PbGa2HgBr4 in C2/m, No. 12 / hybrid DFT (HSE06) / calculated electronic band gap 2.45 eV
Os2GdSi2 in I4/mmm, No. 139 / DFT (LDA) / density of states within about 0.4 eV of the Fermi energy 0.628 states/eV per atom / maximum site-projected spin moment 6.906 Bohr magnetons